With r2SCAN, we obtain for L12 Co3Ta a vibrational free energy F_vib at T = 50 K of 36 meV/atom, a vibrational free energy F_vib at T = 100 K of 33 meV/atom, a vibrational free energy F_vib at T = 200 K of 18 meV/atom, a vibrational free energy F_vib at T = 298 K of -7 meV/atom, a vibrational free energy F_vib at T = 600 K of -127 meV/atom and a vibrational free energy F_vib at T = 1000 K of -345 meV/atom.
Calculations on Al5As2PSe3 (space group Pmm2) with r2SCAN yield an Al-projected mean phonon frequency of 308 cm⁻¹, an As-projected mean phonon frequency of 180 cm⁻¹, a P-projected mean phonon frequency of 301 cm⁻¹ and a Se-projected mean phonon frequency of 142 cm⁻¹.
With HSE06 + SOC, we obtain for Ca2Ba2As2O (space group I4/mmm) an undoped thermopower at 600 K with ∇T along a of -91 μV K⁻¹, an undoped thermopower at 900 K with ∇T along a of -102 μV K⁻¹, an intrinsic S_cc(600 K) of -232 μV K⁻¹ and an intrinsic S_cc(900 K) of -199 μV K⁻¹.
With r2SCAN+rVV10, we obtain for BaCuScTeSe2 (space group Cmcm) (remark: has imaginary modes) a maximum imaginary frequency in the phonon spectrum (given as negative) of -24 cm⁻¹, a highest phonon frequency ω_max of 255 cm⁻¹ and a maximum ω_LO(Γ) of 255 cm⁻¹.
With r2SCAN + SOC, we obtain for n-type conduction in SrP3 (space group C2/m) (remark: The undoped crystal's own electrons and holes change the coefficient by 10 μV/K or more up to 10¹⁸ per cm³ at 600 K and up to 10¹⁹ at 900 K, and the second set's often at heavier doping and lower temperature too. Those values hang on the gap, and on giving electrons and holes the same relaxation time. r2SCAN usually makes a gap too narrow. HSE06 gives these bands a gap of 0.96 eV) a maximum S²σ/τ at room temperature of 8.1 ×10¹⁰ W/(m K² s), a maximum S²σ/τ at 600 K of 23 ×10¹⁰ W/(m K² s) and a maximum S²σ/τ at 900 K of 37 ×10¹⁰ W/(m K² s).
Calculations on V2O5 (space group C2/m) with r2SCAN+rVV10 yield a highest phonon frequency ω_max of 1103 cm⁻¹, a maximum ω_LO(Γ) of 1102 cm⁻¹, an average phonon frequency of 424 cm⁻¹, a Debye temperature from the mean phonon frequency of 814 K, a largest gap in the phonon spectrum of 0 cm⁻¹ and a zero-point energy of 78.9 meV/atom.
Calculations on SnIrTm (space group P-62m) with r2SCAN yield a superconducting gap with the 4f electrons treated as nonmagnetic of 0.23 meV, a relative variation of the superconducting energy gap with 4f local moments excluded of 170 %, a London magnetic penetration depth with 4f moments neglected of 68 nm, a superconducting ξ with 4f magnetism excluded of 230 nm, a phonon-enhanced Sommerfeld coefficient of 6.9 mJ/(K² mol of formula units) and a total DOS at the Fermi level (both spins) of 0.61 per eV per atom.
With r2SCAN, we obtain for Hg2Zn2OF6 (space group Fd-3m) a centre of the most intense infrared absorption band of 281 cm⁻¹, an infrared intensity I_IR of the strongest IR-active phonon of 1057 km/mol, an infrared intensity sum of 2777 km/mol and a maximum polar LO phonon wavenumber of 473 cm⁻¹.